- trigonal MgS<sub>3</sub>Zn<sub>2</sub> (P3m1), keeping the MgZn<sub>2</sub>Se<sub>3</sub> lattice: M06-HF calculated direct gap E<sub>g</sub>,dir 7.657 eV
- monoclinic C<sub>3</sub>In<sub>2</sub>N<sub>6</sub> (C2/m), +3% strain applied along the [100] axis: optB88-vdW calculated direct gap E<sub>g</sub>,dir 1.442 eV